Computed values

| Formula | Theory | Remark | Result |
|---|---|---|---|
| Chevrel-phase Mo3Te4(10-11) grown on rhombohedral Al2O3(01-12) | r2SCAN+rVV10 | this method failed a lab check: work of separation | work of separation 0.646 J/m² |
| cubic NaBr(100) grown on cubic RbI(100) | r2SCAN+rVV10 | - | work of separation 0.181 J/m²; shortest distance across 3.26 Å; interface dipole 0.377 eV |
| Fm-3m MgSe(100) on R-3m La2GeI2(0001) | r2SCAN+rVV10 | - | work of separation 0.246 J/m²; shortest distance across 3.56 Å; interface dipole 0.147 eV |
| cubic HfN(100) grown on body-centered cubic Ta(100) | r2SCAN+rVV10 | - | work of separation 5.11 J/m²; shortest distance across 2.14 Å; contact potential -1.73 eV |
| face-centered cubic Rh(111) grown on hexagonal Pm(0001) | r2SCAN+rVV10 | - | work of separation 4.29 J/m²; shortest distance across 2.54 Å; contact potential 1.87 eV |
| R-3m PtTe(0001) on Fm-3m NaBr(110) | r2SCAN+rVV10 | this method failed a lab check: work of separation | work of separation 0.241 J/m² |
| Fm-3m Pt(111) on Pm-3m CsBr(110) | r2SCAN+rVV10 | this method failed a lab check: work of separation | work of separation 0.648 J/m² |
| P-6m2 WC(11-20) on P63mc ZnO(11-20) | r2SCAN+rVV10 | this method failed a lab check: work of separation | work of separation 2.47 J/m² |